formula & system & method & remark & Cl 2p3/2 binding energy (referenced to the vacuum level of the adsorbate-free surface, calibrated to one measured line) [eV] \\
\hline
hydroxylated (0001) surface of α-Al$_{2}$O$_{3}$ with a bridging OH density of 15.3 nm⁻² & Cl atom (bonded to Ta; accepting 2 H bonds from O; one of 5 alike) of intact adsorbed TaCl5, adsorbate coverage of 0.73 per nm² & r2SCAN ΔSCF on r2SCAN+rVV10 geometries & its lab check passed, but had no case like this; a bond of the surface opens & 203.25 \\
amorphous SiO$_{2}$ bearing 4.1 silicon-bound CH$_{3}$ groups per square nanometer & Cl atom (bonded to Si of the surface) of reacted ZrCl4 (split into Cl3Zr (on O) and Cl (on Si)), adsorbate coverage of 0.69 per nm² & PBEsol ΔSCF on r2SCAN+rVV10 geometries & its lab check passed, but had no case like this; one small patch, and a learned potential made the glass; other products may be lower & 204.65 \\